Calculated properties

Q: What does r²SCAN give for C15 ZrV₂?
A: The formation energy is 0.1 eV/atom.